Simulation summary

crystal	space group	system	theory	result
HfPdGa	P-62c	(11-22) surface, ending in half a plane of Pd over Pd and Ga and, on the other side, ending in half a plane of Pd over HfPd	r2SCAN	γ_avg 1.78 J/m2; mean tensile surface stress averaged over in-plane directions 1.9 N/m
perovskite LiNiH3	-	(100) facet, outermost layer LiH, subsurface NiH2 and, on the other side, outermost layer NiH2, subsurface LiH	r2SCAN	γ_avg 0.98 J/m2; mean tensile surface stress averaged over in-plane directions 0.6 N/m
laitakarite (Bi4Se3)	-	(0001) facet, outermost layer Bi, subsurface Bi and, on the other side, outermost layer Se, subsurface Bi	r2SCAN+rVV10	γ_avg 0.21 J/m2; mean tensile surface stress averaged over in-plane directions 0.7 N/m
Mn4As3	C2/m, monoclinic	(001) facet, outermost layer Mn, subsurface As and As and, on the other side, outermost layer Mn, subsurface As, Mn, As, Mn and MnAs	r2SCAN	γ_avg 0.83 J/m2; mean tensile surface stress averaged over in-plane directions 0.0 N/m
Sr3FeRhO7	I4mm, tetragonal	(101) facet, outermost layer a half layer of Sr, subsurface O, Sr and O	r2SCAN	γ_avg 1.11 J/m2; mean tensile surface stress averaged over in-plane directions 1.6 N/m
Ca2Mn3CuGe4	P-4m2, tetragonal	(001) facet, outermost layer a half layer of Ca, subsurface Ge and 2 Mn and, on the other side, outermost layer a half layer of Ca, subsurface Ge and MnCu	r2SCAN	γ_avg 1.17 J/m2; mean tensile surface stress averaged over in-plane directions 0.7 N/m
Co21Ga2B6	Fm-3m, cubic	(100) facet, outermost layer B, subsurface 2 Ga and, on the other side, outermost layer 4 Co, subsurface 4 Co and Co5B4	r2SCAN	γ_avg 2.38 J/m2; mean tensile surface stress averaged over in-plane directions 1.2 N/m
Ti5Ga4	P63/mcm, hexagonal	(10-11) facet, outermost layer Ga, subsurface Ti and Ga and, on the other side, outermost layer Ti, subsurface Ga	r2SCAN	γ_avg 1.78 J/m2; mean tensile surface stress averaged over in-plane directions 1.9 N/m
SrLa3MgAlO8	Amm2, orthorhombic	(100) facet, outermost layer a half layer of O, subsurface SrLaAlO2 and, on the other side, outermost layer a half layer of O, subsurface La2MgO2	r2SCAN	γ_avg 1.27 J/m2; filled surface-state level above Ev 0.23 eV; mean tensile surface stress averaged over in-plane directions 1.1 N/m
Ca2Co3O8	P-1, triclinic	(001) facet, outermost layer Ca, subsurface 4 O	r2SCAN+U	γ_avg 1.16 J/m2; mean tensile surface stress averaged over in-plane directions -1.0 N/m
BaIr2In9	P6/mmm	(0001) surface, ending in 6 In over BaIr2In3 and, on the other side, ending in BaIr2In3 over 6 In	r2SCAN	γ_avg 0.80 J/m2; mean tensile surface stress averaged over in-plane directions 1.4 N/m
strontium scandate (SrSc2O4)	Cmcm, orthorhombic	(001) facet, outermost layer O, subsurface Sc and, on the other side, outermost layer SrO, subsurface O	r2SCAN	γ_avg 1.29 J/m2; filled surface-state level above Ev 0.17 eV; mean tensile surface stress averaged over in-plane directions -0.4 N/m
Heusler Ni2MnSn	Fm-3m, cubic	(111) facet, outermost layer Ni, subsurface Sn and, on the other side, outermost layer Mn, subsurface Ni	r2SCAN	γ_avg 1.61 J/m2; mean tensile surface stress averaged over in-plane directions 1.0 N/m
NbFe4Ru	F-43m	(100) surface, ending in Nb over 2 Fe and, on the other side, ending in 2 Fe over Ru	r2SCAN	γ_avg 2.74 J/m2; mean tensile surface stress averaged over in-plane directions 2.3 N/m
La2Mg4IrPd	Amm2, orthorhombic	(100) facet, outermost layer a half layer of Mg, subsurface Mg and LaIr and, on the other side, outermost layer a half layer of Mg, subsurface LaPd	r2SCAN	γ_avg 0.99 J/m2; mean tensile surface stress averaged over in-plane directions 0.9 N/m
Zr3Co2CuAl3	P-62m, hexagonal	(11-21) facet, outermost layer 2 Co, subsurface 2 Zr and, on the other side, outermost layer CuAl, subsurface Zr	r2SCAN	γ_avg 1.96 J/m2; mean tensile surface stress averaged over in-plane directions 1.6 N/m